DFT results

Within TM, Zr4C2SbS (#187) is found to have an electronic density of states near the Fermi level (within about 0.2 eV) of 0.337 states/eV per atom.
Within vdW-DF-cx, Nb5V2 (#139) (remark: doubtful: the average over energy may be far from the value at the Fermi level itself, and can even change the other way) is found to have an electronic density of states near the Fermi level (within about 0.2 eV) of 1.534 states/eV per atom.
Within PBEsol, B19 VPt (#51) (+3.6% uniaxial strain along [100], other dimensions held) (remark: doubtful: the average over energy may be far from the value at the Fermi level itself, and can even change the other way) is found to have an electronic density of states near the Fermi level (within about 0.2 eV) of 1.040 states/eV per atom.
Within HSE06, Fe2CoNi4 (Imm2) (on the lattice of Fe2PtNi4) is found to have an electronic density of states near the Fermi level (within about 0.2 eV) of 0.322 states/eV per atom, a spin polarization near E_F of -41.30 % and a largest atomic spin magnetic moment of 3.359 Bohr magnetons.
Within r2SCAN, ScPtSi (#109) is found to have an electronic density of states near the Fermi level (within about 0.2 eV) of 0.567 states/eV per atom.
Lu2Co2O3Se2 (#139) was studied in TM (remark: not the ground state), where its electronic density of states near the Fermi level (within about 0.2 eV) equals 0.356 states/eV per atom, its spin polarization near E_F equals -6.54 % and its largest atomic spin magnetic moment equals 2.063 Bohr magnetons.
Within r2SCAN, Sr2LaWO6 (C2/m) (+1% biaxial strain in the (001) plane, other dimensions held) is found to have an electronic density of states near the Fermi level (within about 0.2 eV) of 0.448 states/eV per atom, a ΔE vs. the undeformed cell of 2.269 meV per atom and an average of the two in-plane principal stresses (tension taken as positive) of 2.683 GPa.
Nb3V (#63) (-1% uniaxial strain along [001]) was studied in PBEsol, where its electronic density of states near the Fermi level (within about 0.2 eV) equals 1.480 states/eV per atom, its ΔE vs. the undeformed cell equals 1.038 meV per atom and its uniaxial stress (+ tensile, − compressive) equals -1.816 GPa.
Within MN12-L, Cu5Al2 (I4/mmm) (at 2.5 GPa) is found to have an electronic density of states near the Fermi level (within about 0.2 eV) of 0.250 states/eV per atom.
Ru3Ni (Pmm2) (+1.5% biaxial strain in the (001) plane, other dimensions held) was studied in r2SCAN, where its electronic density of states near the Fermi level (within about 0.2 eV) equals 1.015 states/eV per atom, its average v_F equals 3.581 10⁵ m/s, its ΔE vs. the undeformed cell equals 12.16 meV per atom and its average of the two in-plane principal stresses (tension taken as positive) equals 10.14 GPa.
In5SiS4 (#87) (on the lattice of Sc5SiS4) was studied in HSE06, where its electronic density of states near the Fermi level (within about 0.2 eV) equals 0.190 states/eV per atom.
Within optB88-vdW, CoPt3 (#129) is found to have an electronic density of states near the Fermi level (within about 0.2 eV) of 1.431 states/eV per atom, a spin polarization near E_F of -13.80 % and a largest atomic spin magnetic moment of 1.768 Bohr magnetons. Experimentally, CoPt3 (L1_2 ordered, Pm-3m) has an ordered moment of 1.64 μB (for Co, bulk, chemically ordered, polarized neutron scattering).
Within PBEsol, iridium tetrafluoride (#43) is found to have an electronic density of states near the Fermi level (within about 0.2 eV) of 0.699 states/eV per atom, a spin polarization near E_F of -89.59 % and a largest atomic spin magnetic moment of 0.657 Bohr magnetons.
PbGeSi (#164) (-2.4% biaxial strain in the (0001) plane) was studied in SCAN, where its electronic density of states near the Fermi level (within about 0.2 eV) equals 0.355 states/eV per atom.
Within rMS-RPBEl, WMoNi2 (P4/mmm) is found to have an electronic density of states near the Fermi level (within about 0.2 eV) of 1.009 states/eV per atom.
LaCoIn5 (#123) was studied in HSE06, where its electronic density of states near the Fermi level (within about 0.2 eV) equals 0.302 states/eV per atom.
TiMnTe4 (#12) (+1.6% biaxial strain in the (100) plane, other dimensions held) was studied in rev-vdW-DF2, where its electronic density of states near the Fermi level (within about 0.2 eV) equals 0.609 states/eV per atom, its spin polarization near E_F equals 19.48 %, its largest atomic spin magnetic moment equals 3.077 Bohr magnetons, its ΔE vs. the undeformed cell equals 2.830 meV per atom and its average of the two in-plane principal stresses (tension taken as positive) equals 1.097 GPa.
IrCu2Al4 (Cmmm) (at 6 GPa) was studied in PBEsol, where its electronic density of states near the Fermi level (within about 0.2 eV) equals 0.238 states/eV per atom.
Ba2ZnCd (#44) was studied in r2SCAN (remark: doubtful), where its electronic density of states near the Fermi level (within about 0.2 eV) equals 0.910 states/eV per atom.
Within PBEsol, Ge2PbC2 (#12) (remark: doubtful: the k-mesh, or the interpolation on it, may be too coarse) is found to have an electronic density of states near the Fermi level (within about 0.2 eV) of 0.304 states/eV per atom.
Within r2SCAN, copper monosulfide (#160) is found to have an electronic density of states near the Fermi level (within about 0.2 eV) of 0.770 states/eV per atom.
SnZn3Se4 (#139) was studied in PBEsol, where its electronic density of states near the Fermi level (within about 0.2 eV) equals 0.227 states/eV per atom.
Within mBEEF, Zr5Ru4In (P4/mmm) (+1.2% uniaxial strain along [100]) (remark: doubtful) is found to have an electronic density of states near the Fermi level (within about 0.2 eV) of 0.312 states/eV per atom.
Within PBEsol, TiAl6 (C2/m) is found to have an electronic density of states near the Fermi level (within about 0.2 eV) of 0.688 states/eV per atom, a G_Hill of 28.53 GPa, an E_VRH of 77.48 GPa, a ν_H of 0.358, a polycrystalline P-wave velocity of 6.484 km s⁻¹ and a transverse wave speed c_T in a polycrystalline solid of 3.051 km s⁻¹.